Computed values

r2SCAN predicts that PbCs$_2$Cl$_6$ [P-3m1] has a mean electron mass of 0.73 m_e.

HSE06 predicts that Sc$_3$GeTe$_2$ [C2/c] (remark: doubtful: it includes the strain energy of another functional's geometry) has an energy of formation of -1.2 eV/atom.

PBEsol predicts that the (001) facet of PoSe$_3$ [Im-3m] (14.7 Å thick) has a density of states within about 0.2 eV of the Fermi level of 0.611 states/eV per atom.

r2SCAN gives Nb$_\text{Si}$ in CuSiO$_3$ [Pmma] (Nb doping level: 25%) (remark: not the ground state) a net spin moment of the cell of 3 μB and a largest spin moment on one atom of 0.559 μB.

HSE06 gives the (001) facet of IrSiTe [P2$_1$/c] (14.5 Å thick) (remark: doubtful) a work function of 4.6 eV.

HSE06 gives the (010) facet of NiFe$_4$Mn [Amm2] (7.1 Å thick) a density of states within about 0.2 eV of the Fermi level of 0.212 states/eV per atom, a spin polarisation near the Fermi level of 5.49 % and a largest spin moment on one atom of 4.186 μB.

optB86b-vdW predicts that Au substituting for Cu (site 3 of 4) in Co3Cu4 [R3m] (25% Au) has a density of states within about 0.4 eV of the Fermi level of 0.789 states/eV per atom, a spin polarisation near the Fermi level of -57.54 %, a net spin moment of the cell of 4.728 μB and a largest spin moment on one atom of 1.622 μB.

HSE06 gives Al$_4$BaSeS$_6$ [P1] (middle dopant–dopant configuration) a lattice constant a of 5.949 Å, a lattice constant b of 6.303 Å, a lattice constant c of 15.13 Å and a shortest distance between the two Se atoms of 4.192 Å.

r2SCAN+rVV10 predicts that V$_\text{S}^{0}$ (next to 2 Pt and 1 Ti) in PtSnTiS$_6$ [Cm] (27-atom supercell, referenced to the pure elements) has a defect formation energy of 2.0 eV.

r2SCAN gives Te$_\text{As}$ (site 1 of 2) in Al$_2$Ga$_2$PAs$_3$ [Pmm2] (site fraction 1/12) a lattice constant a of 4.005 Å, a lattice constant b of 7.982 Å, a lattice constant c of 5.644 Å, a mean distance from the doped site to its 4 nearest neighbours of 2.697 Å and a change in volume per atom of 1.642 %.

PBEsol gives BaSrGa4Te8 [C222] a bulk modulus of 25 GPa.

r2SCAN gives Zn$_\text{Al}$ in AlAgSiS$_4$ [I-4] (site fraction 1/5) a substitution energy of 2.2 eV.

HSE06 gives the (001) facet of Mn$_3$P [Cmcm] (6.9 Å thick) (remark: not the ground state) a work function of 3.7 eV.

RPA@r2SCAN gives RbCsH$_2$Br$_4$ [I422] an energy of formation of -1.2 eV/atom.

r2SCAN predicts that Au$_\text{Ir}$ in Ir$_3$Cr [Pm-3m] (site fraction 1/24) (remark: doubtful) has a net spin moment of the cell of 12.13 μB.

r2SCAN gives V$_\text{Ge}^{0}$ (site 6 of 6) in Ge$_6$SSe$_4$Te [P1] (24-atom supercell, referenced to the pure elements) (remark: doubtful: it relaxed to a cell whose proportions differ from the given one's by over 8%) a defect formation energy of 0.1 eV.